DFT results

Task: estimate the LAK on r2SCAN geometries result for an O atom (bonded to 2 In and 1 Ga; 2.64 Å from the defect) at interstitial H (charge +1; as a hydroxyl; nearest metals Ga at 2.5 Å, Ga at 2.7 Å, Ga at 2.7 Å, In at 2.7 Å and Ga at 3.3 Å) in amorphous indium gallium oxide with an atomic In:Ga ratio of 1:2 (remark: such values missed their lab check; a learned potential made the glass).
Answer: C_Q(¹⁷O) 5.32 MHz

Task: estimate the r2SCAN+rVV10 + harmonic transition-state theory on rescaled rev-vdW-DF2 geometries and vibrations result for outward diffusion of O at the Al/Rh-terminated RhAl(110) surface (1.3 O atoms/nm², from its most stable site up to 2.15 Å deep to that on the surface) (remark: not checked against measurements).
Answer: log₁₀[k(200 °C)/s⁻¹] 11.2, log₁₀[k(300 °C)/s⁻¹] 11.4 and log₁₀[k(400 °C)/s⁻¹] 11.6

Task: estimate the ωB97M-V/SMD//B3LYP-D4 result for the TS of W–O bond cleavage by OH⁻ in water, for the WO2(OH)–OWO2OH cluster model of WO3 (4 further explicit waters, etchant at 1 mol/L, hydrolysis; at this point: W-O breaks).
Answer: Wiberg bond order between the central W and the leaving O 0.09 and q_IAO(leaving O) -0.75 e

Task: estimate the rev-vdW-DF2 result for an ordered monolayer of the carboxylic acid C7H6O2 (R-COOH → RCOO* + ½ H2, R = phenyl) on uncoated RuAl(110) substrate (3.99 molecules/nm², 2 per cell) (remark: this kind of calculation missed its lab check; r2SCAN+rVV10's magnetism here may be an artefact).
Answer: monolayer height, measured from the uncoated surface's highest atom to the molecules' highest atom with H omitted 6.9 angstrom

Task: estimate the r2SCAN+rVV10//rev-vdW-DF2 result for the elementary step CH3NC(CH3)NCH* + * → CH3NC(CH3)NC* + H* on Co(0001) (remark: not checked against measurements).
Answer: ΔrE for separately adsorbed species -0.09 eV

Q: What does r²SCAN give for the 12 O atoms (those within 4 Å of the defect) at an O vacancy (charge 0; the missing O was bonded to 2 In, 1 Ga and 1 Zn; nearest metals In at 2.3 Å, In at 2.4 Å, Zn at 2.5 Å, Ga at 3.0 Å and Zn at 3.2 Å) in amorphous In-Ga-Zn oxide (In:Ga:Zn = 2:1:3) (remark: not checked against measurements; a learned potential made the glass)?
A: The initial-state contribution to the mean oxygen 1s binding-energy shift from the same atoms in the absence of the defect is 0.09 eV.

Q: What does HSE06 on r2SCAN geometries give for an O atom (bonded to 3 Ga; 3.04 Å from the defect) at an O vacancy (charge 0; the missing O was bonded to 3 Ga; nearest metals Ga at 1.4 Å, Ga at 1.7 Å, Ga at 2.3 Å, Ga at 3.0 Å and Ga at 3.6 Å) in amorphous Ga2O3 (remark: such values missed their lab check; a learned potential made the glass)?
A: The C_Q(¹⁷O) is 6.31 MHz.

Task: estimate the PBEsol on r2SCAN geometries result for an extra K atom in amorphous TeO2 (Fermi level at mid-gap) (remark: not checked against measurements; a learned potential made the glass).
Answer: energetically favoured charge state 1 e

Q: What does ωB97M-V/SMD//B3LYP-D4 give for the aqueous cleavage of the In-P bond of In(OH)2(H2O)-PH2 (a cluster model of InP) by OH⁻ (no further explicit waters, etchant at 1 mol/L, hydrolysis) (remark: this method missed its lab check; includes the metal's uptake of water; the metal may hold too few waters; with so few waters the separated reactants lie too high, so the etchant seems too reactive)?
A: The complexation free energy at 25 °C (reactant complex minus separated reactants) is -75.1 kJ/mol, the Gibbs free energy change from the isolated reactants to the first transition state, where the indium–oxygen bond forms and the indium–phosphorus bond breaks, at 25 °C is 29.8 kJ/mol, the Gibbs energy of the intermediate relative to the separated reactants, with the bond broken and no new group other than water on the metal, 25 °C is 23.9 kJ/mol and the relative Gibbs energy of the post-reaction complex (25 °C, separated reactants as zero) is -47.8 kJ/mol.

Task: estimate the PBE0-D3(BJ)//ωB97X-D3(BJ) result for the reactant complex of the gas-phase ligand exchange Pt(CH3)2(cod) + Al(CH3)2Cl → Pt(CH3)(cod)Cl + Al(CH3)3 (singlet; cod: 1,5-cyclooctadiene) (remark: not checked against measurements).
Answer: enthalpy relative to the separated reactants at 298 K -62.8 kJ/mol

Task: estimate the ωB97M-V/SMD//B3LYP-D4 result for the fourth transition state in the aqueous cleavage of the Si-N bond of SiF2-NH in the ring SiF2NH(SiH2NH) (a cluster model of silicon nitride) by H3PO4 (3 further explicit waters, etchant at 1 mol/L, associative path; at this point: Si-O forms).
Answer: Wiberg bond order between the central Si and the leaving N 0.41, net atomic charge of the silicon centre from intrinsic atomic orbitals 1.93 e, q_IAO(leaving N) -0.96 e and Wiberg bond order (WBO) of the forming silicon–oxygen bond 0.07

Task: estimate the r²SCAN result for Li on Ga's site next to Zn on Ga's site in wurtzite GaN (space group P63mc) (net spin 1 μB at charge -2 and 0 μB at charge -3) (remark: the pair isn't bound at some charges; such energies were too low in their lab check).
Answer: vertical photoluminescence energy for electron capture at charge -2 0.26 eV, vertical photoionization energy for electron emission from charge state -3 1.26 eV, vertical emission energy for radiative hole capture at charge state -3 1.10 eV and vertical photoionization energy for hole emission from charge state -2 2.10 eV

Q: What does HSE06+rVV10 on r2SCAN+rVV10 geometries give for lone zirconium atom on a free-standing one-layer 1H-WS2 membrane with a small pore of two neighbouring missing S columns (remark: the same calculation in r2SCAN+rVV10 missed its lab check; a lower state that displaces an atom of the sheet isn't counted)?
A: The −ΔE_ads at the most stable site, relative to the free atom is 6.90 eV and the energy relative to an adatom on the pristine sheet at its deepest site is -4.55 eV.

Task: estimate the HSE06 on r2SCAN geometries result for a Zn atom (bonded to 4 O; 3.43 Å from the defect) at an O vacancy with one H 2.1 Å away (charge -1; as H on metal; the missing O was bonded to 2 Ga and 1 Zn; the metals nearest to the vacant site are Ga at 1.4 Å, Ga at 1.4 Å, Zn at 2.1 Å, In at 3.1 Å and Zn at 3.1 Å) in amorphous In-Ga-Zn oxide (In:Ga:Zn = 1:1:2) (remark: such values missed their lab check; a learned potential made the glass; metals trap two of the electrons, and in HSE06 such forms are almost never as stable as charge +1).
Answer: C_Q(⁶⁷Zn) -17.2 MHz

Q: What does PBEsol give for layered hexagonal AlN doped with 8.33 cat% Y, held flat (wz (0001) in-plane lattice, ε∥ = -1%, 1 SQS, Al44Y4N48) (remark: not checked against measurements)?
A: The energy relative to the wz film is 442.2 meV per formula unit.

Q: What does r²SCAN give for the P-As pair (P_Ge–As_Ge) in germanium (net spin moment: 1 μB for charge +1, 0 μB for charge 0, metastable defect configuration for charge 0) (remark: the pair isn't bound at some charges)?
A: The ΔQ (+1/0) is 2.11 amu^½ Å and the largest single-atom relaxation between charge states +1 and 0 is 0.21 angstrom.